Q: What does transition-state theory on optB88-vdW//r2SCAN+rVV10 give for the reaction HfCpCl3 → C5H4Cl3Hf* + H* (by C-H scission; HfCpCl3 = trichloro(cyclopentadienyl)hafnium) at a full inhibitor layer of aniline (bound by aniline → C6H6N* + ½ H2; 2.7 per nm²) on clean W(110) (1.48 nm² cell, gas at 10 Pa) (remark: not checked against measurements; assumes that the H is carried off; with estimated vibrations)?
A: The log10(net TOF / s⁻¹) at 150 °C, without competing reactions is -9.8, the log10(net TOF / s⁻¹) at 250 °C, without competing reactions is -8.3 and the log10(net TOF / s⁻¹) at 350 °C, without competing reactions is -7.2.

Q: What does r2SCAN+rVV10 give for the reaction N-H* + RuO4 → N-RuO3(OH)* (with one of the surface's N pulled off it and onto the Ru in the product's settled form) on aminated (001) surface of monoclinic HfO2 with bridging NH2 and OH densities of 3.8 and 3.8 nm⁻², respectively (1.06 nm² cell) (remark: the slab has a lower form)?
A: The atoms-in-molecules (AIM) charge of the reacting N atom at the transition state is -1.00 e, the atoms-in-molecules (AIM) charge of the reacting H atom at the transition state is 0.54 e, the atoms-in-molecules (AIM) charge of the reacting Ru atom at the transition state is 2.23 e and the atoms-in-molecules (AIM) charge of the reacting O atom at the transition state is -0.81 e.

Q: What does HSE06-D3(BJ)//r2SCAN+rVV10 give for bis(ethylcyclopentadienyl)ruthenium adsorbed on a full inhibitor layer of aniline (bound by aniline → C6H6N* + H*; 2.7 per nm²), less one molecule per cell, on bare amorphous Al2O3 (1.11 nm² cell) (remark: not checked against measurements; crowded by its periodic images; one patch of a glass that a learned potential made)?
A: The molecular adsorption energy (negative if bound) is -1.45 eV.

Q: What does transition-state theory on r2SCAN+rVV10 give for the reaction RuCpEt(CO)2 → Ru(C5H5)Et(CO)* + CO* (RuCpEt(CO)2 = dicarbonyl(cyclopentadienyl)(ethyl)ruthenium) at a full inhibitor layer of acetic acid (bound by AcOH → C2H3O2* + ½ H2; 5.6 per nm²), less one molecule per cell, on clean TiN(100) (1.78 nm² cell, gas at 10 Pa) (remark: not checked against measurements; the product can fall back, so it assumes a further step that takes 1 s; with estimated vibrations)?
A: The log10(net TOF / s⁻¹) at 150 °C, without competing reactions is -23.5, the log10(net TOF / s⁻¹) at 250 °C, without competing reactions is -22.0 and the log10(net TOF / s⁻¹) at 350 °C, without competing reactions is -21.1.

Q: What does transition-state theory on r2SCAN+rVV10 give for Mo(CO)6 adsorbed on a full inhibitor layer of octylphosphonic acid (bound by OctPO3H2 → PC8H18O3* + ½ H2; 5.9 per nm²), less one molecule per cell, on bare Mo(110) (1.54 nm² cell, gas at 10 Pa) (remark: not checked against measurements; the reference layer relaxed to a lower form; with estimated vibrations)?
A: The lg θeq for molecular adsorption at 250 °C, with no reactions considered is -7.7.

Task: estimate the transition-state theory on rev-vdW-DF2//r2SCAN+rVV10 result for the reaction HfCp(NMe2)3 → C11H22HfN3* + H* (by C-H scission; HfCp(NMe2)3 = (cyclopentadienyl)tris(dimethylamido)hafnium) at a full inhibitor layer of (dimethylamino)trimethylsilane (bound by SiMe3(NMe2) → SiC5H14N* + ½ H2; 1.9 per nm²) on clean Ru(0001) (1.57 nm² cell, gas at 10 Pa) (remark: not checked against measurements; an unconfirmed saddle; the inhibitors move aside, over an unknown barrier; with estimated vibrations).
Answer: Arrhenius Ea of the reaction from the adsorbed state at 250 °C 1.07 eV and common logarithm of the forward reaction rate coefficient (per second, from the adsorbed state) at 250 °C -1.9

Q: What does transition-state theory on r2SCAN+rVV10 give for the reaction C4H9S* → C4H8 + SH* at a full inhibitor layer of butanethiol (bound by BuSH + OH* → C4H9S* + H2O; 5.5 per nm²) on hydroxylated w-ZnO(0001) with 5.6 bridging OH nm⁻² (1.44 nm² cell) (remark: this method missed its lab check on layers' densities and losses; the polar slab has an unscreened field)?
A: The forward Arrhenius activation energy at 250 °C is 2.66 eV, the log₁₀(Af/s⁻¹) at 250 °C is 14.1, the lg(k_forward/s⁻¹) at 250 °C is -11.6, the log10 of the reverse rate constant in s⁻¹ at 250 °C is -5.3, the Arrhenius activation energy for product desorption into the gas phase at 250 °C is 0.31 eV and the log10 of the frequency factor for desorption of the gaseous product in s⁻¹ at 250 °C is 15.9.

Task: estimate the transition-state theory on r2SCAN+rVV10 result for the reaction MoCl5 → MoCl5* (between the inhibitors) at a full inhibitor layer of butanethiol (bound by BuSH → C4H9S* + ½ H2; 5.9 per nm²), less one molecule per cell, on bare Cu(100) (1.01 nm² cell, gas at 10 Pa) (remark: not checked against measurements; from a constrained structure, not a true saddle; the inhibitors move aside, over an unknown barrier; the reference layer relaxed to a lower form; the top may be a constrained point on the way into the layer; with estimated vibrations).
Answer: log10 of the reverse rate constant in s⁻¹ at 400 °C 2.4

Task: estimate the r2SCAN+rVV10 result for a full inhibitor layer of butanethiol (bound by BuSH → C4H9S* + ½ H2) on clean Rh(111) (0.99 nm² cell, 7.0 molecules per nm²).
Answer: mean surface-adsorbate S-Rh bond length 2.40 Å, mean Bader charge summed over the atoms of a molecule's largest adsorbed fragment -0.20 e and change in the cell's dipole moment from the uninhibited surface (positive if its positive end points outward) 1.18 e Å

Q: What does transition-state theory on ωB97M-V//r2SCAN+rVV10 give for the reaction Mo(CO)6 → Mo(CO)5* + CO at a full inhibitor layer of octylphosphonic acid (bound by OctPO3H2 + OH* → PC8H18O3* + H2O; 4.1 per nm²), less one molecule per cell, on amorphous SiO2 film surface with an areal OH density of 4.1/nm² (1.45 nm² cell, gas at 10 Pa) (remark: not checked against measurements; an unconfirmed saddle; one patch of a glass that a learned potential made; the reference layer relaxed to a lower form; the slab has a lower form; with estimated vibrations)?
A: The common logarithm of the forward reaction rate coefficient (per second, from the adsorbed state) at 250 °C is -6.0.

Q: What does rev-vdW-DF2//r2SCAN+rVV10 give for the reaction Mo(NtBu)2(NMe2)2 → MoC12H30N4(H)* (in which the surface's Si-H bond parts, with what it took from the surface in brackets; Mo(NtBu)2(NMe2)2 = bis(tert-butylimido)bis(dimethylamido)molybdenum) on silicon (100) surface, 2×1 dimer reconstruction, with one hydrogen atom on each dimer atom (2.36 nm² cell) (remark: not checked against measurements)?
A: The ΔE, separated reactants → adsorbed products is -0.37 eV.

Task: estimate the optB88-vdW//r2SCAN+rVV10 result for the reaction N-H* + Ru(EtCp)2 → N-Ru(EtCp)* + EtCpH (Ru(EtCp)2 = bis(ethylcyclopentadienyl)ruthenium) at a full inhibitor layer of (3-aminopropyl)triethoxysilane (bound by APTES → SiC9H22NO3* + H*; 1.7 per nm²), less one molecule per cell, on amorphous Si3N4 with 4.3 NH2 and 4.3 NH per nm² (1.16 nm² cell) (remark: not checked against measurements; its edge-sharing tetrahedra may be unusually reactive; one patch of a glass that a learned potential made; the slab has a lower form).
Answer: ΔE, separated reactants → adsorbed products 0.57 eV